r2SCAN+rVV10 run on Br₂HfS₂ [C2/m, #12] finished: enthalpy of formation = -1.32 eV per atom
HSE06+D3 run on F₄IrO [C2/c, #15] finished: enthalpy of formation = -1.13 eV per atom